Simulation summary

SnPdAg2 (space group Pm), under uniaxial strain of +0.8% in the [100] direction / MACE-MPA-0 (machine-learned potential) / strain energy per atom: 0.185 meV atom⁻¹ / stress along the uniaxial loading direction (positive for tension): 0.406 GPa